Calculated properties

With MVS, we obtain for FePdF6 (space group R-3) a total magnetic moment per atom of 0.50 μB per atom.
Calculations on K2ZrTaC6 (space group Fm-3m) (on the lattice of K2ZrTaO6) with r²SCAN yield a density of electronic states g(E) within roughly 0.2 eV on either side of the Fermi level of 0.523 states/eV per atom.
With r2SCAN+SOC, we obtain for TaAg3 (space group Fm-3m) an E_form of 0.49 eV/atom.
With PBEsol+DMFT, we obtain for WAg2Ni2 (space group C2/m) a largest persistent d-electron local moment in the paramagnet of 0.031 μ_B, a max. instantaneous d moment of 1.030 μ_B and a mass enhancement m*/m of 1.149.
Calculations on ordered Mg0.4Cd0.6S0.8Se0.2 (space group I-4m2) with PBEsol yield an elastic tensor component C13 of 51.51 GPa, an elastic tensor component C33 of 69.05 GPa, an elastic tensor component C44 of 25.39 GPa, a Hill-averaged Poisson ratio of 0.366, a longitudinal sound velocity vl (polycrystalline) of 4.487 km s⁻¹ and a polycrystalline shear wave velocity of 2.065 km s⁻¹.
With LDA, we obtain for scotlandite (PbSO3) a theoretical bandgap of 3.12 eV.
Calculations on YFeIn5 (space group P4/mmm) with WC (remark: not the ground state) yield a total magnetic moment per atom of 0.19 μB per atom.
Calculations on TaGaO2 (space group R-3m) with MACE-MPA-0 (machine-learned potential) yield an elastic tensor component C44 of 34.14 GPa, a Hill-averaged Poisson ratio of 0.276, a longitudinal sound velocity vl (polycrystalline) of 3.949 km s⁻¹, a polycrystalline shear wave velocity of 2.199 km s⁻¹ and a ΘD (elastic) of 302.2 K.